Computed values

At the DFT-HSE06 level, Nb2Cr3Co (space group R-3m) shows a theoretical band-gap energy of 0.00 eV.
According to DFT-PBEsol, Mg2Pt2AlGa (space group P-3m1) (2 + 2 superlattice) has a theoretical band-gap energy of 0.00 eV.
According to DFT-PBEsol, InCu (space group P63/mmc) has a theoretical band-gap energy of 0.00 eV.
According to HSE06+D3, TiSeHBr (space group R3m) has a theoretical band-gap energy of 1.87 eV.
According to DFT-HSE06, Tl2Ag2SeS (space group P21/m) (2 + 2 superlattice) has a theoretical band-gap energy of 1.15 eV.
At the DFT (LDA) level, a sheet of CrSCl (two layers, parallel, Cl over Cl) shows a theoretical band-gap energy of 0.68 eV.
At the DFT-r2SCAN level, CaCo2Ga2 (space group Fddd) shows a theoretical band-gap energy of 0.00 eV.
According to r2SCAN0, Rb2ZrI3Br3 (space group R-3m) (2 + 2 superlattice) has a theoretical band-gap energy of 3.93 eV.
At the rMS-RPBEl level, CaYSeS (space group P4/mmm) (3 + 3 superlattice) shows a theoretical band-gap energy of 0.00 eV.
At the DFT-HSE06 level, Au3InBiSb (space group Cmmm) (1 + 1 superlattice) shows a theoretical band-gap energy of 0.00 eV.
According to PBEsol+DMFT, Nb2Fe (space group I4/mmm) has a theoretical band-gap energy of 0.00 eV.
According to DFT-HSE06, Na2Cu2BrClI2 (space group P3m1) (1 + 1 superlattice) has a theoretical band-gap energy of 2.79 eV.
At the DFT-HSE06 level, ZnCoPd6 (space group P-6m2) (1 + 1 superlattice) shows a theoretical band-gap energy of 0.00 eV.
According to HISS, an ultrathin sheet of PbSnSe2 (two layers, turned 180°, Pb over a deeper Se) has a theoretical band-gap energy of 0.00 eV.
At the DFT-HSE06 level, Ni8N (space group Fm-3m) shows a theoretical band-gap energy of 0.00 eV.
According to DFT-HSE06, HgGeS (space group Pmmn) has a theoretical band-gap energy of 0.00 eV.